crystal & symmetry & case & theory & workfunction [eV] \\
\hline
SrIn$_{2}$ & P6$_{3}$/mmc & (10-11)-oriented surface, film 7.6 angstroms in thickness & PBEsol & 3.50 \\
CoNiCdGe & P4mm & (110)-oriented surface, film 6.0 angstroms in thickness & LDA & 4.67 \\